Calculated properties

crystal & symmetry & case & functional & E_strained − E_unstrained [meV/atom] & half-trace of the in-plane stress tensor (compression negative) [GPa] \\
\hline
BiSbSe2Te & R3m & +2.4% biaxial strain in the (0001) plane, other dimensions held & PBE+D3(BJ) & 10.46 & 2.311 \\